Calculated properties

[r2SCAN+rVV10//rev-vdW-DF2] CH3CH2OH* dissociation to CH3CHOH* and H* on the Rh(111) surface at a Cp precoverage of 1.9 nm⁻², in-plane cell area 1.57 nm² (remark: the same calculation in rev-vdW-DF2 missed its lab check on clean surfaces' barriers; any barrier to entering the layer is left out; the slab's lower magnetic state isn't used): energy of the transition state relative to the gas-phase reactant = -0.15 eV
[r2SCAN+rVV10//rev-vdW-DF2] the reaction Si3H8* → SiH3SiHSiH3* + H* on Ni/Si-terminated NiSi(111) precovered with 1.9 acac per nm², 1.54 nm² cell, acac: acetylacetonate (remark: the same calculation in rev-vdW-DF2 missed its lab check on clean surfaces' barriers; any barrier to entering the layer is left out; the top lies below the separated reactants or products): energy of the transition state relative to the gas-phase reactant = -0.59 eV
[RPBE//rev-vdW-DF2] cleavage of Si2Cl6* to 2 SiCl3* on Si-terminated NiSi2(111) at 5.2 CO nm⁻² precoverage, in-plane cell area 1.15 nm² (remark: only an estimate, as no saddle converged): energy of the transition state relative to the gas-phase reactant = 2.26 eV
[RPBE//rev-vdW-DF2] dissociation of adsorbed RuCl2(CO)3 into adsorbed RuCl(CO)3 and Cl on Zn-precovered Ru(0001) (15.7 Zn atoms per nm²), in-plane cell area 1.02 nm²: energy of the transition state relative to the gas-phase reactant = -0.44 eV, energy of the transition state less that on the clean surface, both relative to the gas = 2.25 eV
[rev-vdW-DF2] NiCl2(ad) → NiCl(ad) + Cl(ad) on Al/Ni-terminated NiAl(110) precovered with C2H5 at 5.3 × 10¹⁴ cm⁻², in-plane cell area 0.94 nm² (remark: this method missed its lab check on clean surfaces' barriers; the layer has a lower arrangement that the search missed; the saddle has no imaginary mode on a rigid slab; counts from the reactant's rearranged layer; the top may be too high, as its layer is in a higher form than the reactant's): energy of the transition state relative to the gas-phase reactant = -2.41 eV, energy of the transition state less that on the clean surface, both relative to the gas = 0.46 eV
[r2SCAN+rVV10//rev-vdW-DF2] reaction Ru(chd)(CO)3* → Ru(cyclo[CH2CHCHCHCHCH])(CO)3* + H* on Al-terminated RuAl(100) precovered with 22.3 Ru per nm², 1.61 nm² cell, chd: 1,3-cyclohexadiene (remark: the same calculation in rev-vdW-DF2 missed its lab check on clean surfaces' barriers; may include the slab's own magnetism; the program warned about an electronic state; the layer rearranges into a higher form than its reference, and a lower one may exist; the search may have missed a lower arrangement of the layer; further bonds break past the saddle): energy of the transition state relative to the gas-phase reactant = -5.15 eV
[optB88-vdW//rev-vdW-DF2] the reaction SiH3N(CH3)2* → SiH2N(CH3)2* + H* on Si-terminated tetragonal MoSi2(112) precovered with 6.5 Br per nm², 1.24 nm² cell (remark: the same calculation in rev-vdW-DF2 missed its lab check on clean surfaces' barriers; the layer has a lower arrangement that the search missed; the surface itself rearranges): energy of the transition state relative to the gas-phase reactant = 0.50 eV, energy of the transition state less that on the clean surface, both relative to the gas = 1.33 eV
[r2SCAN+rVV10//rev-vdW-DF2] the reaction MoHCp(CO)3* → MoH(cyclo[CCHCHCHCH])(CO)3* + H* on Mo(110) precovered with 11.4 H per nm², 1.75 nm² cell (remark: the same calculation in rev-vdW-DF2 missed its lab check on clean surfaces' barriers; the barrier may be far too high, as the path may not begin at the reactant's lowest pose): energy of the transition state relative to the gas-phase reactant = -3.09 eV
[r2SCAN+rVV10//rev-vdW-DF2] surface reaction SiHCl3* → SiCl3* + H* over MnP-structured RhSi(011), Si-terminated, axes b < a < c, with a preadsorbed F density of 10.1 per nm², in-plane cell area 1.58 nm² (remark: the same calculation in rev-vdW-DF2 missed its lab check on clean surfaces' barriers; the layer has a lower arrangement that the search missed; the surface itself rearranges; counts from the reactant's rearranged layer; the top may be too high, as its layer is in a higher form than the reactant's; may include a further rebuilding of the surface; any barrier to entering the layer is left out): energy of the transition state relative to the gas-phase reactant = 0.05 eV
[RPBE//rev-vdW-DF2] reaction Ti(N(CH3)2)2Cl2* → Ti(N(CH3)2)Cl2* + N(CH3)2* on Al-terminated Al3Ti(110) precovered with 8.6 Cl per nm², in-plane cell area 1.4 nm² (remark: the surface itself rearranges; the program warned about an electronic state; may include a further rebuilding of the surface; the layer is metastable; only an estimate, as no saddle converged): energy of the transition state relative to the gas-phase reactant = 3.34 eV
[rev-vdW-DF2] the reaction Cu(iPr-amd)* → Cu(CH3CH(CH2)NC(CH3)NCH(CH3)CH3)* + H* on Al-terminated θ-CuAl2(001) precovered with 16.4 H per nm², 1.83 nm² cell, iPr-amd: N,N'-diisopropylacetamidinate (remark: this method missed its lab check on clean surfaces' barriers; the surface itself rearranges; the layer rearranges into a higher form than its reference, and a lower one may exist; may include a further rebuilding of the surface; any barrier to entering the layer is left out): energy of the transition state relative to the gas-phase reactant = -2.28 eV
[RPBE//rev-vdW-DF2] reaction Sc(Me-amd)Cp2* → Sc(cyclo[CCHCHCHCH])(Me-amd)(Cp)* + H* on Sc/Si-terminated ScSi(010) (axes c < a < b), Me-amd: N,N'-dimethylacetamidinate: energy of the transition state relative to the gas-phase reactant = 1.01 eV
[rev-vdW-DF2] reaction TiCpCl3* → Ti(cyclo[CCHCHCHCH])Cl3* + H* on Al-terminated γ-TiAl(110) precovered with 6.6 H per nm², in-plane cell area 1.37 nm² (remark: this method missed its lab check on clean surfaces' barriers; the layer has a lower arrangement that the search missed; counts from the reactant's rearranged layer; the top may be too high, as its layer is in a higher form than the reactant's): energy of the transition state relative to the gas-phase reactant = -0.47 eV
[RPBE//rev-vdW-DF2] the reaction HCl* → Cl* + H* on Ni-terminated δ-Ni2Si(100) (axes b < a < c) precovered with 2.9 PF3 per nm², 1.05 nm² cell (remark: any barrier to entering the layer is left out): energy of the transition state relative to the gas-phase reactant = 0.18 eV
[rev-vdW-DF2] reaction Co(iPr-amd)2* → Co(CH3CH(CH3)NC(CH3)NC(CH3)CH3)(iPr-amd)* + H* on Co/Si-terminated CoSi(100) precovered with 1.9 N(CH3)2 per nm², 1.56 nm² cell, iPr-amd: N,N'-diisopropylacetamidinate (remark: this method missed its lab check on clean surfaces' barriers; the barrier may be far too high, as the path may not begin at the reactant's lowest pose): energy of the transition state relative to the gas-phase reactant = -0.89 eV, energy of the transition state less that on the clean surface, both relative to the gas = 2.69 eV
[RPBE//rev-vdW-DF2] elementary step MoO2Cl2* → MoO2Cl* + Cl* on the Si termination of Mo3Si(110) at 17.7 nm⁻² Mo precoverage, in-plane cell area 1.35 nm²: energy of the transition state relative to the gas-phase reactant = -5.58 eV